{"compound": "aqueous [Si(C2H4NO2)(OH)3]", "system": "trigonal bipyramidal, singlet, ligand bound by 1 O on N and 1 carbonyl O, protonated at amide N; ligand, in any protonation state: acetohydroxamate", "method": "ωB97M-V/SMD//B3LYP-D4 with no outer waters", "intrinsic atomic orbital charge on Si [e]": 1.88, "intrinsic atomic orbital charge on the acetohydroxamate ligand [e]": -0.32, "mean intrinsic atomic orbital charge per hydroxide ligand [e]": -0.52, "intrinsic atomic orbital charge on the most positive H [e]": 0.412}
{"compound": "SiO(C6H4O2)(OH)2²⁻ (aq)", "system": "tetrahedral, singlet, ligand bound by 1 phenolic O; ligand, in any protonation state: catecholate", "method": "ωB97M-V/SMD//B3LYP-D4 with no outer waters", "intrinsic atomic orbital charge on Si [e]": 1.85, "intrinsic atomic orbital charge on the catecholate ligand [e]": -1.43, "intrinsic atomic orbital charge on the oxo ligand [e]": -1.24, "mean intrinsic atomic orbital charge per hydroxide ligand [e]": -0.59, "intrinsic atomic orbital charge on the most positive H [e]": 0.406}